Computed values

With HSE06, we obtain for the (V_O + V_Sn) complex in rutile tin dioxide (charge -1, spin 1/2, about C1 symmetry, nucleus: Sn with 6 O at 1.93 to 2.13 Å, 2.09 Å from the atom with the most spin) (remark: the isotropic part lacks core polarization) an a_iso(¹¹⁹Sn) of 159 MHz and an A_dip(¹¹⁹Sn) (A∥ = A_iso + 2A_dip) of 6.23 MHz.